Calculated properties

transition-state theory on rev-vdW-DF2//r²SCAN+rVV10 predicts that Mo(CO)6 adsorbed on bare noncrystalline HfO$_2$ (surface cell area 1.19 nm², p = 10 Pa) (remark: this method missed its lab check on desorption; one patch of a glass that a learned potential made) has a log10 θ$_{eq}$ of the intact molecule at 250 °C, neglecting reactions of -6.4.